Simulation summary

Crystal; Symmetry; Theory; Result
Hf2MoCr3; R-3m, No. 166; r2SCAN; "states at the Fermi level per eV per atom of its element (Hf 5d) 0.44; states at the Fermi level per eV per atom of its element (Mo 4d) 0.35; states at the Fermi level per eV per atom of its element (Cr 3d) 0.60"
Li2PbO3; C2/c, No. 15; r2SCAN; "gap slope with pressure 26.1 meV/GPa; computed gap slope with log volume -2.16 eV; computed least direct gap slope with log volume -2.69 eV; hydrostatic bulk modulus 82.7 GPa"
C13H9BrF5N; Pc, No. 7; r2SCAN+rVV10; "mean Bader basin volume (C) 10.0 Å³; mean Bader basin volume (H) 5.6 Å³; mean Bader basin volume (N) 10.8 Å³; mean Bader basin volume (Br) 42.6 Å³; mean Bader basin volume (F) 15.4 Å³"
La2C2S; C2/c, No. 15; r2SCAN; "interband ε2 (3 eV) 2.1; interband ε2 (5 eV) 3.4"
YbMn2As2; P-3m1, No. 164; r2SCAN; "mean Bader charge (Yb) 1.47 e; mean Bader charge (Mn) 0.81 e; mean Bader charge (As) -1.55 e"
LaMg5P4; P-3m1; r2SCAN; "shear modulus 36.7 GPa; Young's modulus 93.4 GPa; Poisson ratio 0.27; density 3.06 g/cm³; hydrostatic bulk modulus 68.7 GPa; universal anisotropy index 0.46"
La2NiSnN; P21/m; r2SCAN; "interband ε2 (3 eV) 9.9; interband ε2 (5 eV) 8.6"
Ni13Rh2; P-1, No. 2; r2SCAN; "field gradient Vzz (Rh) 0.90 ×10²¹ V/m²; field gradient's asymmetry (Rh) 0.79"